Computed values

Zr2HgSn (space group P4/mmm) by LDA (remark: doubtful: it includes the strain energy of another functional's geometry) → formation energy -0.48 eV per atom
VNi (space group P4/mmm), -0.5% uniaxial strain along [001] by r²SCAN → V/N 11.6 Å³/atom